DFT results

La3As2Se (space group Immm) / r2SCAN meta-GGA / enthalpy of formation -2.0 eV atom⁻¹